| formula | theory | remark | electron barrier [eV] | hole barrier [eV] |
|---|---|---|---|---|
| Pm-3m NiAl(111)/C2/c Y2SiO5(10-1) | r²SCAN+rVV10 with HSE06 band edges | this method failed a lab check: a barrier's change between two metals on one substrate | 1.89 | 4.67 |
| P4/mmm MnPt(001)/Fd-3m Ge(100) | r²SCAN+rVV10 with HSE06 band edges | this method failed a lab check: a barrier's change between two metals on one substrate | 0.640 | 0.0312 |
| Pnma IrSi(101)/Fm-3m CaO(100) | r²SCAN+rVV10 with HSE06 band edges | this method failed a lab check: a barrier's change between two metals on one substrate | 1.96 | 3.35 |
| YSb on ZnTe(110) | r²SCAN with HSE06 band edges | this method failed a lab check: a barrier's change between two contacts on one III–V crystal; this method failed a lab check: a barrier's change between two nitrides or other such compounds on Si or Ge | 0.0125 | 1.95 |
| P6/mmm NbAu2(10-10)/Pm-3m LaAlO3(110) | r²SCAN+rVV10 with HSE06 band edges | this method failed a lab check: a barrier's change between two metals on one substrate | 0.532 | 4.34 |
| Fm-3m Co2FeAl(110)/Pm-3m SrTiO3(100), fit 3 | r²SCAN+rVV10 with HSE06 band edges | this method failed a lab check: a barrier's change between two metals on one substrate | 0.366 | 2.97 |
| P4/mmm TaRu(111) on Pnnm OsP2(101) | r²SCAN+rVV10 with HSE06 band edges | this method failed a lab check: a barrier's change between two metals on one substrate | 0.331 | 1.05 |
| Cmcm ScSi(010)/P21/c Bi2O3(10-1) | r²SCAN+rVV10 with HSE06 band edges | this method failed a lab check: a barrier's change between two metals on one substrate | 1.12 | 1.94 |